DFT results

An In atom (neighbours O at 2.08, 2.10, 2.16, 2.20 and 2.25 Å; nearest metal Ga at 2.92 Å; 5.0 Å from the defect) at an O vacancy (charge +1; the missing O was bonded to 3 In; nearest metals In at 1.9 Å, In at 2.0 Å, In at 2.2 Å, Zn at 3.1 Å and In at 3.2 Å) in glassy InGaZnO4 was studied in LAK on r2SCAN geometries (remark: a learned potential made the glass; it may ionize in a larger cell; this form is never the stable one in HSE06), where its s-projected atomic spin population (PAW sphere) equals 0.004 electrons, its np↑ − np↓ within the atomic PAW sphere equals 0.002 electrons and its net spin of d character in the atom's projector augmented-wave sphere equals 0.000 electrons.